Simulation summary

When TiSi3C4 (Cm) is calculated with r2SCAN meta-GGA, the ⟨d_NN⟩ (Ti site, 2-fold coordination) is 2.252 angstrom.